With rVV10, we obtain for CNb2STe in P3m1, trigonal a volume of 18.2 Å³/atom. With r²SCAN+D3(BJ)+SOC, we obtain for an IrRhSiZn(1 1 0) slab in F-43m, cubic (10.4 Å thick film) a density of states N(E) averaged over approximately E_F ± 0.2 eV of 0.365 states/eV per atom. Calculations on Ag4B4SSe6Te in P1, triclinic with PBEsol+D3 yield a computed E_gap of 1.44 eV. With HISS+SOC, we obtain for a Cd2Cs2OSe2(0 1 0) slab in C2/m, monoclinic (8.7 Å thick film) a computed E_gap of 2.82 eV.